interstitial H at the coincidence interface of Al-terminated θ-CuAl2(001) with N-terminated WC-type TaN(0001) (most stable site, one solute atom per 1.08 nm², matched at 3:15 surface cells, rotated by 15°, TaN strained by 0.1% and -3.7%) was studied in r2SCAN (remark: an idealized interface, with no sites tried inside the TaN), where its shortest H-Al distance from the solute equals 1.79 Å, its shortest H-N distance from the solute equals 2.46 Å, its Bader charge of the H solute equals -0.93 e and its Voronoi volume of the H solute equals 10.5 Å³.